Within MACE-MPA-0 (machine-learned potential), the (010) surface of CoMnS3 (P21/m) (9.8 Å film) is found to have a surface energy σ of 0.54 J/m².

Within PBEsol+D3(BJ), cadmium indium oxide (I4₁/amd) is found to have a calculated width of the largest electronic gap close to EF of 0.916 eV and a calculated energy of the lowest unoccupied state relative to the highest occupied state of 0.916 eV.

Within SOGGA11, RhMnNi2Se8 (C2/m) (remark: not the ground state) is found to have a calculated band-gap energy of 0.00 eV.

Cs₆P₂Se₅S (Cm) was studied in HSE06, where its ρ equals 3.948 g/cm³, its average nearest-neighbor distance equals 2.798 Å, its lattice parameter along the a axis equals 11.48 Å, its unit-cell parameter b equals 11.45 Å, its c lattice constant equals 8.232 Å and its ∠(a, c) of the conventional cell equals 91.64 °.

CsIBrF (I4/mmm) was studied in PET-MAD-S 1.6 (machine-learned potential), where its bulk elastic modulus equals 19 GPa.

CrB-type vanadium monoboride (100) (thickness t = 6.0 Å) was studied in PBEsol, where its WF equals 4.28 eV.

Pb at a substitutional site in rhombohedral elemental bismuth (R-3m) (1 out of 32) was studied in rSCAN (remark: doubtful), where its ΔE_sub equals 0.27 eV.

The neutral Mn vacancy in yttrium manganese germanide Y₃Mn₂Ge₇ (P2/m) (24-atom supercell) was studied in PBEsol, where its electronic DOS in a window of about ±0.4 eV centered on the Fermi energy equals 0.636 states/eV per atom, its spin polarization ratio near the Fermi energy equals 2.78 %, its net spin magnetic moment per cell equals 0.936 μB and its max. atomic spin moment ms equals 1.632 μB.